## YGeO3 (Pnma, No. 62)
r²SCAN results
ΔHf: -2.78 eV/atom

## SiBPO6 (Fdd2, No. 43)
r2SCAN0 results
computed minimum vertical gap between the valence and conduction bands: 9.45 eV
mass density: 2.62 g/cm^3
E_hull (compound itself excluded from the hull): 51 meV/atom

## Zn2Ga2O5 (P-1)
r²SCAN results
mass density: 6.17 g/cm^3
E_hull (compound itself excluded from the hull): 54 meV/atom
cohesive energy: 4.41 eV/atom

## TiNbWAu (P4/nmm, No. 129)
a learned potential, on a structure that the potential relaxed and DFT didn't results
equilibrium volume V0 from ML force field relaxation only (no DFT relaxation): 16.59 Å^3/atom
formation energy from a machine-learning potential on its own relaxed structure without DFT relaxation: -0.159 eV/atom
energy relative to competing phases from a machine-learning potential, on a geometry optimized with the potential but not with DFT: 90 meV/atom

## CsNiO2 (Cmce)
r²SCAN results
bulk modulus: 40 GPa

## Cu2AuGe (Pmma)
r²SCAN results
ΔHf: 0.01 eV/atom

## Na2FeRh3O7 (P63/mmc)
r2SCAN+U results
average volume per atom: 10.8 Å^3/atom

## ErYSeO6 (P212121)
r2SCAN+rVV10 results
average volume per atom: 12.1 Å^3/atom

## CaZnS2 (Cmc21)
HSE results
computed Eg: 3.46 eV

## Fe6C (P-31m, No. 162)
r²SCAN results
ΔHf: 0.17 eV/atom

## MoB2O6 (C2, No. 5)
HSE results
computed minimum vertical gap between the valence and conduction bands: 5.47 eV

## NbPdS3 (Pm, No. 6)
r2SCAN+rVV10 results
average volume per atom: 19.1 Å^3/atom

## CrGe2 (Pnma, No. 62)
r²SCAN results
average volume per atom: 15.5 Å^3/atom

## NaLi4Sc6Cr3O6(CO3)10 (P-3)
r²SCAN results
elastic shear modulus: 38 GPa
Young's modulus E: 97 GPa

## Hf7Si (Im-3m, No. 229)
r²SCAN results
average volume per atom: 20.9 Å^3/atom

## LiSr3OsO6 (R-3c)
r²SCAN results
computed Eg: 1.52 eV

## Ni4Pd (R-3m)
r2SCAN+rVV10 results
largest atomic magnetic moment: 0.86 μB
magnetization: 0.68 T
absolute value of the spin polarization at EF: 72 %
lowest energy among non-FM spin configurations, referenced to FM: 8 meV per magnetic atom

## Cs3Cd2NbS6 (C2/c)
r2SCAN+rVV10 results
ΔHf: -1.18 eV/atom

## Sn3Ge5 (P-3, No. 147)
r²SCAN results
net magnetic moment μ: 0.00 μ_B/atom

## Mg2Fe2Re2O9 (P-3c1, No. 165)
r²SCAN results
ΔHf: -1.96 eV/atom

## γ-copper(II) pyrovanadate
r2SCAN+U, by a search for non-collinear orders results
net magnetic moment (non-collinear calculation): 0.00 μB per formula unit

## MgCoNi (Imma, No. 74), (211) surface
r²SCAN results
γ_surf: 1.83 J/m2

## Au2Ir2Te5 (P21/m, No. 11)
r2SCAN+rVV10 results
ΔHf: -0.21 eV/atom

## LiCa2CuSeS2 (R-3m, No. 166)
HSE results
computed Eg: 2.37 eV